Simulation summary

We ran optPBE-vdW on InSnCu2 [P-3m1] (2/2 SL) (remark: doubtful: it includes the strain energy of another functional's geometry) and found that its energy of formation is 0.03 eV per atom.